Computed values

With r2SCAN+U, we obtain for monoclinic lead copper oxide (PbCu2O2) (C2/c, #15) (temperature: 300) a lattice thermal conductivity along the c axis at 300 K (BTE, r2SCAN+U) of 3.50 W/mK.
Calculations on rhombohedral cobalt aluminum oxide (CoAl3O6) (R3, #146) (temperature: 300, grain: 20) with r2SCAN+U yield a lattice thermal conductivity along the c axis at 300 K (BTE, r2SCAN+U) of 37.45 W/mK.
Calculations on Cd2NiO4 (P4122) (temperature: 300, grain: 20) with r2SCAN+U yield a lattice thermal conductivity along the c axis at 300 K (BTE, r2SCAN+U) of 4.22 W/mK.
With r2SCAN+U, we obtain for La2Ti2O7 (P21) (temperature: 300) a lattice thermal conductivity along the c axis at 300 K (BTE, r2SCAN+U) of 1.24 W/mK.